First-principles data

At the DFT-LDA level, cubic MgO₂ in Pa3̄, cubic (-2% biaxial strain in the (001) plane) shows a volume of 9 Å3/atom. At the r2SCAN meta-GGA level, ScZrRuPt in I-4m2 shows a volume of 17 Å3/atom.